Simulation summary

GGA-PBEsol predicts that F at the coincidence interface of Ir(111) with Si-terminated 3C-SiC(111) (one solute atom per 0.77 nm², matched at 4:3 surface cells, rotated by 30°, SiC strained by 1.9% and 1.9%) (remark: the same calculation in r2SCAN missed its lab check; an idealized interface, with no sites tried inside the SiC; the conductor would break within itself first; includes a transfer of charge that parted faces wouldn't have) has a Rice-Wang change in the work of separation per solute atom (negative if embrittling) (solute on the SiC fracture surface) of -5.17 eV. RPBE gives S substituting for Al at the coincidence interface of NiAl(110) with Si-terminated 3C-SiC(111) (one solute atom per 1.16 nm², matched at 10:14 surface cells, rotated by 10.9°, SiC strained by 1.4% and -0.6%) (remark: the same calculation in r2SCAN missed its lab check; an idealized interface, with no sites tried inside the SiC) a Rice-Wang change in the work of separation per solute atom (negative if embrittling) (solute on the NiAl fracture surface) of -0.25 eV. GGA-PBEsol gives Re at a Σ = 7 (321)[-111] symmetric tilt boundary in BCC Mo (1 solute atom per 0.93 nm²) (remark: only its sign in r2SCAN was checked against measurements) a Rice-Wang change in the work of separation per solute atom (negative if embrittling) (solute left where the cleavage finds it) of 0.38 eV. GGA-PBEsol gives H at the (11-22)[1-100] symmetric tilt grain boundary of hcp Ru (1 solute atom per 0.95 nm²) (remark: only its sign in r2SCAN was checked against measurements) a Rice-Wang change in the work of separation per solute atom (negative if embrittling) (solute at its most stable site on either fracture surface) of -0.78 eV. r²SCAN+rVV10 predicts that O at the coincidence interface between Ru(0001) and bilayer graphene (solute coverage of one atom per 0.82 nm², surface unit cells matched 13:16, relative rotation 13.9°, -1% and -1% strain on graphene) (remark: the same calculation in r2SCAN missed its lab check; an idealized interface, with no sites tried inside the graphene) has a Rice-Wang change in the work of separation per solute atom (negative if embrittling) (solute on the Ru fracture surface) of -1.39 eV and a change in the work of separation per area (solute on the Ru fracture surface) of -0.27 J/m². r²SCAN gives Al at the coincidence interface of Cu(111) with Ti-terminated TiN(111) (one solute atom per 0.66 nm², matched at 4:3 surface cells, rotated by 30°, TiN strained by -2.4% and -2.4%) (remark: this method missed its lab check; an idealized interface, with no sites tried inside the TiN; the conductor would break within itself first) a Rice-Wang change in the work of separation per solute atom (negative if embrittling) (solute on the TiN fracture surface) of 0.95 eV and a change in the work of separation per area (solute on the TiN fracture surface) of 0.23 J/m². RPBE gives an interstitial N atom at the coincidence interface formed by the Al3Sc(111) and Ru(0001) surfaces (one solute per 0.87 nm² of interface, lattice-matched at 3:13 surface cells with a 16.1° twist, mismatch strain of 2.7% and 2.7% taken up by Ru) (remark: the same calculation in r2SCAN missed its lab check; an idealized interface, with no sites tried inside the Ru; the conductor would break within itself first) a Rice-Wang change in the work of separation per solute atom (negative if embrittling) (solute on the Ru fracture surface) of -0.29 eV. r²SCAN predicts that substitutional P on the Ni sublattice at the Σ9 (221)/[1-10] STGB in CsCl-type NiAl (1 solute atom per 0.74 nm²) (remark: not checked against measurements; the cut leaves faces that lie above the crystal's plain ones) has a Rice-Wang change in the work of separation per solute atom (negative if embrittling) (solute at its most stable site on either fracture surface) of -2.18 eV, a change in the work of separation per area (solute at its most stable site on either fracture surface) of -0.47 J/m² and a free-surface segregation energy from a substitutional site in bulk NiAl (negative if bound) (solute at its most stable site on either fracture surface) of -3.95 eV. GGA-PBEsol predicts that interstitial H segregated to the (101)[010] STGB of the θ phase CuAl2 (1 solute atom per 0.92 nm²) (remark: not checked against measurements; a lower structure of the clean boundary exists) has a Rice-Wang change in the work of separation per solute atom (negative if embrittling) (solute at its most stable site on either fracture surface) of -0.62 eV. RPBE predicts that V at the Cu/β-Si3N4 coincidence phase boundary, (111) plane of Cu against (0001) plane of β-Si3N4 (1 solute per 0.50 nm², 9:1 surface unit cell match, twist angle 0°, Si3N4 strain -0.3% and -0.3%) (remark: the same calculation in r2SCAN missed its lab check; an idealized interface, with no sites tried inside the Si3N4; the fracture surfaces are metastable; the conductor would break within itself first) has a Rice-Wang change in the work of separation per solute atom (negative if embrittling) (solute on the Cu fracture surface) of 0.84 eV. RPBE gives Ag substituting for Al at the Σ3 (112)[1-10] symmetric tilt grain boundary in CsCl-type RuAl (one solute atom per 0.87 nm²) (remark: not checked against measurements; a lower, rearranged form isn't counted) a Rice-Wang change in the work of separation per solute atom (negative if embrittling) (solute at its most stable site on either fracture surface) of -1.06 eV. r²SCAN gives N impurity at the Σ5 (310)[001] symmetric tilt grain boundary in face-centered cubic Cu (1 solute atom per 0.81 nm²) (remark: only its sign was checked against measurements) a Rice-Wang change in the work of separation per solute atom (negative if embrittling) (solute at its most stable site on either fracture surface) of -0.51 eV and a change in the work of separation per area (solute at its most stable site on either fracture surface) of -0.10 J/m². GGA-PBEsol gives O segregated to the coincidence interface between Cu(111) and Ru(0001) (one solute per 0.72 nm² of interface, lattice-matched at 13:12 surface cells with a 16.1° twist, mismatch strain of -2.7% and -2.7% taken up by Ru) (remark: the same calculation in r2SCAN missed its lab check; an idealized interface, with no sites tried inside the Ru; the conductor would break within itself first) a Rice-Wang change in the work of separation per solute atom (negative if embrittling) (solute on the Ru fracture surface) of -2.33 eV. GGA-PBEsol predicts that substitutional Cu on Mo sites at the MoSi2(110)/TiN(111) interface (tetragonal MoSi2, Ti-terminated TiN) (1 solute per 0.71 nm², 4:9 surface unit cell match, twist angle 0.1°, TiN strain 0.9% and 0.6%) (remark: the same calculation in r2SCAN missed its lab check; an idealized interface, with no sites tried inside the TiN; the conductor would break within itself first) has a Rice-Wang change in the work of separation per solute atom (negative if embrittling) (solute on the TiN fracture surface) of 0.78 eV. GGA-PBEsol gives Mg at the Σ11 (113)[1-10] symmetric tilt grain boundary in fcc Rh (one solute atom per 0.84 nm²) (remark: only its sign in r2SCAN was checked against measurements) a Rice-Wang change in the work of separation per solute atom (negative if embrittling) (solute left where the cleavage finds it) of -0.84 eV. r²SCAN gives S incorporated on an interfacial Al lattice site in a commensurate NiAl(110)/Ru(0001) heterostructure (one solute per 0.93 nm² of interface, lattice-matched at 8:15 surface cells with a 30° twist, mismatch strain of -0.2% and -2.2% taken up by Ru) (remark: this method missed its lab check; an idealized interface, with no sites tried inside the Ru; the conductor would break within itself first) a Rice-Wang change in the work of separation per solute atom (negative if embrittling) (solute on the Ru fracture surface) of -1.77 eV and a change in the work of separation per area (solute on the Ru fracture surface) of -0.31 J/m². GGA-PBEsol gives oxygen at the coincidence-lattice interface between Ru(0001) and the N-terminated (0001) face of WC-type TaN (1 solute per 1.01 nm², 16:13 surface unit cell match, twist angle 13.9°, TaN strain 2.2% and 2.2%) (remark: the same calculation in r2SCAN missed its lab check; an idealized interface, with no sites tried inside the TaN; the fracture surfaces are metastable) a Rice-Wang change in the work of separation per solute atom (negative if embrittling) (solute on the Ru fracture surface) of -2.34 eV. GGA-PBEsol predicts that Ir(H) Σ11 (113)/[1-10] symmetric tilt grain boundary, fcc Ir host with H at the boundary (1 solute atom per 0.86 nm²) (remark: only its sign in r2SCAN was checked against measurements) has a Rice-Wang change in the work of separation per solute atom (negative if embrittling) (solute at its most stable site on either fracture surface) of -1.38 eV. GGA-PBEsol predicts that H at the Ir(111)/TaN(0001) coincidence interface with N-terminated WC-type TaN (1 solute per 1.02 nm², 16:13 surface unit cell match, twist angle 13.9°, TaN strain 2.7% and 2.7%) (remark: the same calculation in r2SCAN missed its lab check; an idealized interface, with no sites tried inside the TaN; the fracture surfaces are metastable) has a Rice-Wang change in the work of separation per solute atom (negative if embrittling) (solute on the Ir fracture surface) of -0.59 eV. GGA-PBEsol gives Pd at the coincidence interface of Cu(111) with Ta-terminated WC-type TaN(0001) (one solute atom per 0.66 nm², matched at 4:3 surface cells, rotated by 30°, TaN strained by -0.6% and -0.6%) (remark: the same calculation in r2SCAN missed its lab check; an idealized interface, with no sites tried inside the TaN; the conductor would break within itself first) a Rice-Wang change in the work of separation per solute atom (negative if embrittling) (solute on the TaN fracture surface) of -0.39 eV. r²SCAN gives W→Al substitution (W in place of Al) at the Σ3 (112)[1-10] symmetric tilt GB in CsCl-structure IrAl (1 solute atom per 0.88 nm²) (remark: not checked against measurements) a Rice-Wang change in the work of separation per solute atom (negative if embrittling) (solute at its most stable site on either fracture surface) of -1.20 eV, a change in the work of separation per area (solute at its most stable site on either fracture surface) of -0.22 J/m² and a free-surface segregation energy from a substitutional site in bulk IrAl (negative if bound) (solute at its most stable site on either fracture surface) of -2.73 eV. GGA-PBEsol gives Ru at the Mo/β-Si3N4 coincidence phase boundary, (110) plane of Mo against (0001) plane of β-Si3N4 (1 solute per 1.05 nm², 15:2 surface unit cell match, twist angle 19.5°, Si3N4 strain 3.6% and 1.5%) (remark: the same calculation in r2SCAN missed its lab check; an idealized interface, with no sites tried inside the Si3N4; the fracture surfaces are metastable) a Rice-Wang change in the work of separation per solute atom (negative if embrittling) (solute on the Mo fracture surface) of 0.75 eV. RPBE predicts that Sb substituting for Si at the Σ5 (210)[001] symmetric tilt grain boundary in fluorite NiSi2 (1 solute atom per 1.30 nm²) (remark: not checked against measurements; the cut leaves faces that lie above the crystal's plain ones) has a Rice-Wang change in the work of separation per solute atom (negative if embrittling) (solute at its most stable site on either fracture surface) of -1.20 eV. GGA-PBEsol gives Cu substituting for Ru at the coincidence interface of RuAl(110) with Si-terminated 3C-SiC(111) (one solute atom per 1.64 nm², matched at 13:20 surface cells, rotated by 16.1°, SiC strained by 0.8% and -1.3%) (remark: the same calculation in r2SCAN missed its lab check; an idealized interface, with no sites tried inside the SiC) a Rice-Wang change in the work of separation per solute atom (negative if embrittling) (solute on the RuAl fracture surface) of -0.18 eV. RPBE gives P→Al substitution (P in place of Al) at the Σ3 (112)[1-10] symmetric tilt GB in CsCl-structure RhAl (1 solute atom per 0.87 nm²) (remark: not checked against measurements) a Rice-Wang change in the work of separation per solute atom (negative if embrittling) (solute at its most stable site on either fracture surface) of -1.56 eV. GGA-PBEsol gives P_Al at the Σ5 (210)[001] STGB in L1₂ Al3Sc (1 solute atom per 1.12 nm²) (remark: not checked against measurements) a Rice-Wang change in the work of separation per solute atom (negative if embrittling) (solute left where the cleavage finds it) of -0.17 eV. GGA-PBEsol predicts that Cu at the coincidence interface of Ir(111) with N-terminated TiN(111) (one solute atom per 1.02 nm², matched at 16:13 surface cells, rotated by 13.9°, TiN strained by 0.8% and 0.8%) (remark: the same calculation in r2SCAN missed its lab check; an idealized interface, with no sites tried inside the TiN) has a Rice-Wang change in the work of separation per solute atom (negative if embrittling) (solute on the TiN fracture surface) of 0.47 eV. r²SCAN gives Si at the coincidence interface of Ru(0001) with Si-terminated 3C-SiC(111) (one solute atom per 0.76 nm², matched at 4:3 surface cells, rotated by 30°, SiC strained by 1.4% and 1.4%) (remark: this method missed its lab check; an idealized interface, with no sites tried inside the SiC) a Rice-Wang change in the work of separation per solute atom (negative if embrittling) (solute on the Ru fracture surface) of -0.61 eV and a change in the work of separation per area (solute on the Ru fracture surface) of -0.13 J/m². GGA-PBEsol gives interfacial Si in the Al(111)/Ti-TiN(111) coincidence interface (Ti-terminated TiN) (1 solute per 0.90 nm², 13:12 surface unit cell match, twist angle 16.1°, TiN strain -1.7% and -1.7%) (remark: the same calculation in r2SCAN missed its lab check; an idealized interface, with no sites tried inside the TiN; the fracture surfaces are metastable; the conductor would break within itself first) a Rice-Wang change in the work of separation per solute atom (negative if embrittling) (solute on the TiN fracture surface) of -0.27 eV. GGA-PBEsol gives C on the Si site at the (113) twin boundary in C54 TiSi2 (1 solute atom per 0.72 nm², axes chosen with a < b < c) (remark: not checked against measurements; the fracture surfaces are metastable) a Rice-Wang change in the work of separation per solute atom (negative if embrittling) (solute at its most stable site on either fracture surface) of -0.76 eV. GGA-PBEsol gives Al(Cu) Σ11 (113)/[1-10] symmetric tilt grain boundary, fcc Al host with Cu at the boundary (1 solute atom per 0.93 nm²) (remark: only its sign in r2SCAN was checked against measurements) a Rice-Wang change in the work of separation per solute atom (negative if embrittling) (solute at its most stable site on either fracture surface) of 0.02 eV. r²SCAN gives Si at the Rh(111)/TaN(0001) coincidence interface with Ta-terminated WC-type TaN (1 solute per 1.00 nm², 16:13 surface unit cell match, twist angle 13.9°, TaN strain 1.5% and 1.5%) (remark: this method missed its lab check; an idealized interface, with no sites tried inside the TaN; the host has moments that may be an artifact; the conductor would break within itself first) a Rice-Wang change in the work of separation per solute atom (negative if embrittling) (solute on the TaN fracture surface) of 0.55 eV and a change in the work of separation per area (solute on the TaN fracture surface) of 0.09 J/m².